Calculated properties

| Crystal | Space group | Theory | Result |
|---|---|---|---|
| type-II clathrate Na2CsSi17 | - | DFT (r2SCAN) | shear modulus 59.1 GPa; tensile modulus 143 GPa; Poisson's ratio (μ) 0.21; ρ_calc 2.70 g/cm3; bulk modulus under hydrostatic loading 81.3 GPa; universal anisotropy index A^U 0.00 |
| Zn2CuF6 | P2_1/c | hybrid DFT (HSE06) | computed bandgap energy 4.71 eV |
| ZnRh5Hf6 | Immm | DFT (r2SCAN) | ρλ figure of merit along the worst transport axis 20.6 ×10⁻¹⁶ Ω m² |
| CsZnGaBr4 | P21/m | r2SCAN+rVV10 | electric field gradient V_zz at Cs 1.99 ×10²¹ V/m²; asymmetry parameter of the electric field gradient at Cs 0.03; magnitude of the Cs quadrupole coupling constant 0.165 MHz; Cs NQR frequency ν_NQR (highest line) 0.035 MHz; electric field gradient V_zz at Zn -1.60 ×10²¹ V/m²; asymmetry parameter of the electric field gradient at Zn 0.62 |
| GaRh2Mg4Si | P-6m2 | DFT (r2SCAN) | closest Rh–Ga contact distance 2.44 angstrom; closest Rh–Si contact distance 2.44 angstrom; closest Mg–Rh contact distance 2.84 angstrom; closest Mg–Si contact distance 2.84 angstrom |
| LuCs3Sb2O6 | P-3m1 | hybrid DFT (HSE06) | computed bandgap energy 3.70 eV |
| InMgCa2 | Cmcm | DFT (r2SCAN) | perceptual lightness L* 85; a* 0.00; b* 6; C*_ab 6 |
| CaCuP | P-6m2 | DFT (r2SCAN) | imaginary part of the dielectric constant due to interband transitions at 3 eV 9.6; imaginary part of the dielectric constant due to interband transitions at 5 eV 8.7 |
| Sr2CuS3 | Immm | DFT (r2SCAN) | magnitude of the Cu quadrupole coupling constant 9.91 MHz; Cu NQR frequency ν_NQR (highest line) 5.46 MHz |
| K6GaP5 | Pmmn | r2SCAN+rVV10 | energy separation between the two highest valence bands 0.00 eV |
| AmK3F8 | I4/mmm | DFT (r2SCAN) | energy above the convex hull 0.0 meV atom⁻¹; cohesive energy 4.13 eV/atom; ρ_calc 4.20 g/cm3; E_form (SOC) -3.192 eV/atom |
| ZnTi5 | Cmmm | DFT (r2SCAN) | shear modulus 54.3 GPa; tensile modulus 140 GPa; Poisson's ratio (μ) 0.29; ρ_calc 5.04 g/cm3; bulk modulus under hydrostatic loading 108 GPa; universal anisotropy index A^U 2.0 |